Within HSE06, a H interstitial defect adjacent to an O atom occupying a C lattice site (Hᵢ–O_C) in 4H-SiC (space group P6₃mc) (4H polytype, charge 0, spin 1/2, on the quasi-cubic site of C, about C1 symmetry, nucleus: Si with 1 H at 1.55 Å and 3 C at 1.86 to 1.90 Å, 3.29 Å from the atom with the most spin) (remark: this charge is never the stable one) is found to have a net spin on the atom (in its Voronoi cell) of 0.114 electrons, a net s spin on the atom (in its PAW sphere) of 0.027 electrons, a net p spin on the atom (in its PAW sphere) of 0.070 electrons and a net d spin on the atom (in its PAW sphere) of -0.001 electrons.

Within r²SCAN on HSE06 geometries, a N interstitial defect adjacent to substitutional Ge (Nᵢ–Ge_Si) in diamond cubic Si (charge 0, spin 1/2, about Cs symmetry, nucleus: Si with 1 N at 1.77 Å and 4 Si at 2.33 to 2.66 Å, 2.66 Å from the atom with the most spin) is found to have a net spin on the atom (in its Voronoi cell) of 0.022 electrons.

Within PBEsol on HSE06 geometries, a Ni atom occupying a Hf lattice site (Ni_Hf) in monoclinic HfO₂ (space group P2₁/c) (charge 0, spin 1, about C1 symmetry, nucleus: Hf with 7 O at 2.03 to 2.21 Å, 4.11 Å from the atom with the most spin) (remark: the ground state is unsure; not a gapped ground state in this method) is found to have a net spin on the atom (in its Voronoi cell) of -0.005 electrons.